compound	symmetry	theory	bulk modulus B0 [GPa]
CoSi3Th2	P6/mmm, #191	r²SCAN	131